r2SCAN+U+rVV10 predicts that CuCr(NH3)4O4 (space group C2/c) has a n(N 2p) per atom summed over filled states of 4.3, a centroid of the occupied N 2p PDOS (E_VBM = 0) of -5.72 eV, a n(H 1s) per atom summed over filled states of 0.4 and a centroid of the occupied H 1s PDOS (E_VBM = 0) of -7.03 eV. r2SCAN+rVV10 predicts that Ba8BiAs3I4 (space group R-3m) has a n(As 4s) per atom summed over filled states of 1.8, a centroid of the occupied As 4s PDOS (E_VBM = 0) of -8.48 eV, a n(As 4p) per atom summed over filled states of 5.0, a centroid of the occupied As 4p PDOS (E_VBM = 0) of -0.53 eV, a n(I 5p) per atom summed over filled states of 5.7 and a centroid of the occupied I 5p PDOS (E_VBM = 0) of -3.73 eV. r²SCAN gives Zr3Pd4P3 (zirconium palladium phosphide) (space group Pnma) a n(Zr 4d) per atom summed over filled states of 3.1, an occupied Zr 4d band center relative to the Fermi level of -3.03 eV, a n(Pd 4d) per atom summed over filled states of 9.1, an occupied Pd 4d band center relative to the Fermi level of -3.87 eV, a n(P 3p) per atom summed over filled states of 3.7 and an occupied P 3p band center relative to the Fermi level of -4.82 eV. r2SCAN+rVV10 predicts that C4H6N2OS (space group P212121) has a n(C 2p) per atom summed over filled states of 2.9, a centroid of the occupied C 2p PDOS (E_VBM = 0) of -5.00 eV, a n(H 1s) per atom summed over filled states of 0.6, a centroid of the occupied H 1s PDOS (E_VBM = 0) of -6.41 eV, a n(O 2p) per atom summed over filled states of 4.8 and a centroid of the occupied O 2p PDOS (E_VBM = 0) of -2.79 eV. r2SCAN+U predicts that Cu2CoSiO5 (space group C2/m) has a n(O 2p) per atom summed over filled states of 5.2 and a centroid of the occupied O 2p PDOS (E_VBM = 0) of -4.36 eV. r²SCAN gives LaMg2Zn4 intermetallic (space group I4/mmm) a n(La 5d) per atom summed over filled states of 3.2, an occupied La 5d band center relative to the Fermi level of -2.48 eV, a n(La 4f) per atom summed over filled states of 0.2, an occupied La 4f band center relative to the Fermi level of -1.55 eV, a n(Zn 3d) per atom summed over filled states of 10 and an occupied Zn 3d band center relative to the Fermi level of -7.76 eV. r²SCAN gives Cs2Pb(NO3)2Cl2 (space group I41/amd) a n(Cs 5p) per atom summed over filled states of 6.0, a centroid of the occupied Cs 5p PDOS (E_VBM = 0) of -6.95 eV, a n(Pb 6s) per atom summed over filled states of 2.0, a centroid of the occupied Pb 6s PDOS (E_VBM = 0) of -6.02 eV, a n(Pb 6p) per atom summed over filled states of 0.9 and a centroid of the occupied Pb 6p PDOS (E_VBM = 0) of -3.30 eV. r²SCAN gives Ti2CrIr (space group P4/mmm) a n(Ti 3d) per atom summed over filled states of 2.9, an occupied Ti 3d band center relative to the Fermi level of -2.23 eV, a n(Cr 3d) per atom summed over filled states of 5.2, an occupied Cr 3d band center relative to the Fermi level of -1.61 eV, a n(Ir 5d) per atom summed over filled states of 7.9 and an occupied Ir 5d band center relative to the Fermi level of -3.86 eV. r²SCAN predicts that PdPtCuAl (space group F-43m) has a n(Pd 4d) per atom summed over filled states of 9.4, an occupied Pd 4d band center relative to the Fermi level of -3.63 eV, a n(Pt 5d) per atom summed over filled states of 9.1, an occupied Pt 5d band center relative to the Fermi level of -3.91 eV, a n(Cu 3d) per atom summed over filled states of 9.8 and an occupied Cu 3d band center relative to the Fermi level of -2.67 eV. r2SCAN+U gives Rb2GaNpBr6 (rubidium gallium neptunium bromide) (space group P21/c) a n(Rb 4p) per atom summed over filled states of 6.0, a centroid of the occupied Rb 4p PDOS (E_VBM = 0) of -10.61 eV, a n(Ga 4s) per atom summed over filled states of 1.9, a centroid of the occupied Ga 4s PDOS (E_VBM = 0) of -3.48 eV, a n(Ga 4p) per atom summed over filled states of 0.9 and a n(Np 6d) per atom summed over filled states of 1.8. r²SCAN predicts that MnGaCr4S8 (manganese gallium chromium sulfide) (space group F-43m) has a n(Mn 3d) per atom summed over filled states of 5.3, an occupied Mn 3d band center relative to the Fermi level of -3.74 eV, a n(Ga 4s) per atom summed over filled states of 1.0, an occupied Ga 4s band center relative to the Fermi level of -9.02 eV, a n(Ga 4p) per atom summed over filled states of 1.6 and a n(Cr 3d) per atom summed over filled states of 4.7. r2SCAN+rVV10 predicts that C6H4F2O (space group P212121) has a n(C 2p) per atom summed over filled states of 2.6, a centroid of the occupied C 2p PDOS (E_VBM = 0) of -4.88 eV, a n(H 1s) per atom summed over filled states of 0.6, a centroid of the occupied H 1s PDOS (E_VBM = 0) of -6.03 eV, a n(O 2p) per atom summed over filled states of 4.7 and a centroid of the occupied O 2p PDOS (E_VBM = 0) of -5.37 eV. r2SCAN+rVV10 predicts that AgC2N3 (silver dicyanamide) (space group Pnma) has a n(Ag 4d) per atom summed over filled states of 9.8, a centroid of the occupied Ag 4d PDOS (E_VBM = 0) of -2.05 eV, a n(C 2p) per atom summed over filled states of 2.0, a centroid of the occupied C 2p PDOS (E_VBM = 0) of -4.94 eV, a n(N 2p) per atom summed over filled states of 3.7 and a centroid of the occupied N 2p PDOS (E_VBM = 0) of -4.16 eV. r²SCAN predicts that Pd8PtGe2 (palladium platinum germanide) (space group C2/m) has a n(Pd 4d) per atom summed over filled states of 9.3, an occupied Pd 4d band center relative to the Fermi level of -2.87 eV, a n(Pt 5d) per atom summed over filled states of 9.0, an occupied Pt 5d band center relative to the Fermi level of -2.61 eV, a n(Ge 4s) per atom summed over filled states of 1.4 and an occupied Ge 4s band center relative to the Fermi level of -9.51 eV. r²SCAN predicts that Ca2Au15Bi2 intermetallic (space group R-3m) has a n(Au 5d) per atom summed over filled states of 9.8, an occupied Au 5d band center relative to the Fermi level of -4.43 eV, a n(Bi 6s) per atom summed over filled states of 1.9, an occupied Bi 6s band center relative to the Fermi level of -11.18 eV, a n(Bi 6p) per atom summed over filled states of 3.4 and an occupied Bi 6p band center relative to the Fermi level of -3.37 eV. r2SCAN+rVV10 predicts that C2H6N8O3 (space group P-1) has a n(N 2p) per atom summed over filled states of 3.3 and a centroid of the occupied N 2p PDOS (E_VBM = 0) of -5.40 eV.